Simulation summary

Crystal, System, Method, Remark, net Ru deposition per ALD cycle at 400 °C [atoms/nm²]
"thermal ALD Ru on Ru(0001), pulse sequence [RuCl₂(CO)₃]2 → HCHO", "doses: 10 Pa for 2 s then 100 Pa for 10 s, with 5 s purges", a mean-field microkinetic model on rev-vdW-DF2 (worse than guessing on published processes), "this model missed its lab check; the model has no sink for the precursor's carbon, so any that stays limits growth; unlimited, CVD-like growth from an endless supply of gas, with solid C favoured", 19